Computed values

Li3SbTe4 [I-42m] by r²SCAN -> mean atomic volume 32 Å³/atom
Al3Cu2RhZr3 [P-62m] by HSE -> elastic stiffness constant C33 183.6 GPa, elastic stiffness constant C44 99.20 GPa, Poisson's ratio (Voigt–Reuss–Hill average) 0.284, polycrystalline P-wave velocity 5.951 km/s, transverse acoustic velocity vT in polycrystalline form 3.267 km/s, Debye temperature from elastic wave velocities 423.1 K
InAl3PAsSb2 [Amm2] by r²SCAN+D3(BJ) (remark: doubtful) -> average electronic part of the relative permittivity 9.833, polarization-averaged long-wavelength refractive index 3.136
GaMn2W [P4/mmm] by r²SCAN -> net spin moment 1.3 μB per atom
AgK4RbSb2 [R-3m] by SevenNet-0+D3(BJ) (machine-learned potential) -> mean atomic volume 37 Å³/atom
Ru2TaSi [P4/mmm] by PET-MAD-S 1.6 (machine-learned potential) -> elastic stiffness constant C44 81.79 GPa, Poisson's ratio (Voigt–Reuss–Hill average) 0.317, polycrystalline P-wave velocity 5.297 km/s, transverse acoustic velocity vT in polycrystalline form 2.741 km/s, Debye temperature from elastic wave velocities 379.1 K
La3Te2S [P-3m1] by PET-OMat-S (machine-learned potential) -> Voigt–Reuss–Hill shear modulus 26.56 GPa, Hill-averaged Young's modulus 69.32 GPa, elastic stiffness constant C11 91.85 GPa, elastic stiffness constant C12 33.57 GPa, elastic stiffness constant C13 50.59 GPa, elastic stiffness constant C33 80.57 GPa
CuAuCs4As2 [C2/m], external pressure of 4 GPa by r²SCAN (remark: without LO-TO splitting) -> top zone-centre optical mode 287 1/cm
Mg2AsN3 [Cmc21] by PET-OMat-S (machine-learned potential) -> Voigt–Reuss–Hill shear modulus 71.84 GPa, Hill-averaged Young's modulus 181.2 GPa, Poisson's ratio (Voigt–Reuss–Hill average) 0.261, polycrystalline P-wave velocity 7.750 km/s, transverse acoustic velocity vT in polycrystalline form 4.408 km/s, Debye temperature from elastic wave velocities 630.4 K
InAgSiTe4 [I-4] by r²SCAN (remark: doubtful: two programs disagree under PBEsol) -> κl,avg (300 K) 2.171 W/mK, lattice thermal conductivity κL along c at 300 K 2.139 W/mK, lattice thermal conductivity (κxx + κyy + κzz)/3 at 300 K with one isotope per element 2.204 W/mK
Al3BP3As [Pmm2] by MACE-MPA-0 (machine-learned potential) -> mean atomic volume 19 Å³/atom
InPt2Zn [Pmm2] by SCAN -> computed band gap 0.0 eV
ScBr2Cl [P1] by rev-vdW-DF2 (remark: doubtful: it includes the strain energy of another functional's geometry) -> formation energy -2.1 eV/atom
Ga4SiGeSe2 [I-4] by GAM (remark: doubtful: it includes the strain energy of another functional's geometry) -> formation energy -0.2 eV/atom
ZnSc2Ta3 [P4/mmm] by GGA-PBEsol -> mean density of states in a window of roughly ±0.2 eV centred on EF 0.979 states/eV per atom
Ni4CoMn [Pmm2] by PBEsol+SOC -> mean density of states in a window of roughly ±0.2 eV centred on EF 1.375 states/eV per atom, largest on-site spin moment 3.099 μ_B, max. abs. orbital moment on a single atom 0.086 μ_B